DFT results

MS2 gives AlMg(10-10) surface (R-3m) (slab thickness = 6.2 Å) a work function of 3.94 eV.

PBE0@PBE predicts that a nanosheet of Na2H6SnO6 (R-3) (1-layer-thick film) has a calculated band gap of 6.39 eV.